Computed values

We ran r2SCAN on neutral Ag_As in Ag₂ZnAsS₄ in No. 82 (32-atom simulation cell) and found that its density of states within about 0.4 eV of the Fermi level is 0.228 states/eV per atom.
When the (1 1 0) facet of TiV₅ in No. 12 (10.9-Å-thick slab) is calculated with HSEsol (remark: doubtful: it includes the strain energy of another functional's geometry), the surface energy is 2.57 J/m2.
When the (100) surface of V3C in Pmmn (4.1 Å film) is calculated with PET-OMat-S (machine-learned potential), the surface energy is 2.39 J/m2.
We ran PBEsol on neutral V_Pd (next to 10 Pd and 2 Y) in YPd₇ in No. 225 (32-atom simulation cell) and found that its density of states within about 0.4 eV of the Fermi level is 1.037 states/eV per atom.
When the (0 0 1) facet of La₃GeS₂ in No. 71 (18.8-Å-thick slab) is calculated with r2SCAN, the mean distance to the nearest neighbour is 2.966 Å, the distance between the film's outermost nuclei is 16.83 Å and the shortest distance between two atoms is 2.902 Å.
When Nb substituting for Mo (8-fold site) in Ti2Mo3 in R-3m (1 in 21) is calculated with PBEsol, the density of states within about 0.4 eV of the Fermi level is 1.046 states/eV per atom.
When the (1 0 0) facet of Cd₂ZnTe₃ in No. 5 (6.7-Å-thick slab) is calculated with HISS+SOC, the ionization energy is 5.87 eV.
We ran HISS on the (112̄0) facet of CaZnPH in No. 186 (9.9-Å-thick slab) and found that its electron affinity is 2.51 eV.
We ran r2SCAN on Sr₂CuO₃ (distrontium cuprate) in No. 71 and found that its density of states within about 0.4 eV of the Fermi level is 0.124 states/eV per atom.
We ran HSE06 on the (112̄0) facet of AcCuF₆ in No. 166 (10.7-Å-thick slab) and found that its mean distance to the nearest neighbour is 1.979 Å, its distance between the film's outermost nuclei is 9.735 Å and its shortest distance between two atoms is 1.874 Å.
When the (1 0 0) facet of NpIr₂Si₂ in No. 129 (4.1-Å-thick slab) is calculated with PBEsol (remark: not the ground state), the work function is 3.67 eV.
When Au substituting for Zr in reidite (ZrSiO4) in I41/a (1 in 8) is calculated with HSE06, the substitution energy is 15.08 eV.